Calculated properties

RaFAt (101) surface (P4/nmm), 8.3 Å thin film
functional: mBEEF
ionization potential (IP): 4.48 eV

PbBi<sub>2</sub>S<sub>4</sub> (R-3m), 2D sheet, 1-layer slab
functional: vdW-DF-cx
ionization potential (IP): 6.44 eV

CuInS2 (Pna21), (010) surface, 3.9 Å film
functional: r²SCAN+D3(BJ)
ionization potential (IP): 5.32 eV
experimental value: CuInS2 (I-42d): ionisation energy 5.05 eV

Mg<sub>3</sub>Hf<sub>2</sub>TiN<sub>6</sub> (100) surface (C2/m), 19.8 Å thin film
functional: r2SCAN
ionization potential (IP): 4.03 eV

BeCN<sub>2</sub> (100) surface (I-4m2), 11.8 Å thin film
functional: r²SCAN+rVV10
ionization potential (IP): 6.30 eV

YS<sub>2</sub> (001) surface (P2<sub>1</sub>/c), 11.6 Å thin film
functional: PBEsol
ionization potential (IP): 5.33 eV

Rb<sub>2</sub>CaCl<sub>2</sub>I<sub>2</sub> (100) surface (I4/mmm), 8.0 Å thin film
functional: HSE06
ionization potential (IP): 5.94 eV

BaAgI<sub>3</sub> (001) surface (C2/m), 10.2 Å thin film
functional: optB88-vdW
ionization potential (IP): 5.97 eV

SiBiTe3 (P-31m), sheet, 2 layers
functional: r²SCAN+rVV10
ionization potential (IP): 5.30 eV

SrB2C2 (P4/mbm), (100) surface, 10.8 Å film
functional: r2SCAN
ionization potential (IP): 4.14 eV

TeO<sub>2</sub> (010) surface (Fdd2), 10.6 Å thin film
functional: PBEsol+D3(BJ)
ionization potential (IP): 5.31 eV

CaAuSb, (10-10)-oriented slab, thickness of about 8 Å, with substitution of the outermost Au by Ag
functional: PBEsol
ionization potential (IP): 4.11 eV

PtSnMoS<sub>6</sub> (P312), 2D sheet, 1-layer slab
functional: HLE17
remark: doubtful: the cells may differ in a second way, such as a distortion that only some of them made, so their differences needn't come from the stated change
ionization potential (IP): 7.39 eV

Ba<sub>2</sub>AuP (11-20) surface (R3m), 6.8 Å thin film
functional: r2SCAN
ionization potential (IP): 3.02 eV

CeY<sub>3</sub>S<sub>6</sub> (010) surface (P2<sub>1</sub>/m), 3.9 Å thin film
functional: PBEsol
ionization potential (IP): 3.90 eV

Cd<sub>4</sub>S<sub>3</sub>Se (010) surface (C2/m), 3.9 Å thin film
functional: PBEsol
ionization potential (IP): 5.35 eV

Li<sub>2</sub>RaSiS<sub>4</sub> (100) surface (I-42m), 16.5 Å thin film
functional: r2SCAN
ionization potential (IP): 6.05 eV

ScAgP2Se6 (P-31c), sheet, 1 layer
functional: LDA
ionization potential (IP): 5.77 eV

PbSnSSe (11-20) surface (R3m), 10.5 Å thin film
functional: r2SCAN
remark: doubtful: the cells may differ in a second way, such as a distortion that only some of them made, so their differences needn't come from the stated change
ionization potential (IP): 4.48 eV

WMo2S5Te (Cm), sheet, 1 layer
functional: vdW-DF-cx
remark: doubtful
ionization potential (IP): 5.20 eV

TeSe<sub>2</sub> (R-3m), 2D sheet, 1-layer slab
functional: r²SCAN+D3(BJ)
ionization potential (IP): 5.72 eV

BaZnO<sub>2</sub> (110) surface (Pna2<sub>1</sub>), 9.6 Å thin film
functional: HSE12
ionization potential (IP): 3.74 eV